{"formula": "Ca4SeS5", "sg": "Cm", "xc": "OFR2", "remark": "doubtful", "electron band mass [mₑ]": 0.34}
{"formula": "Na4H3F", "sg": "I4/mmm", "xc": "GGA-PBEsol", "electron band mass [mₑ]": 0.53}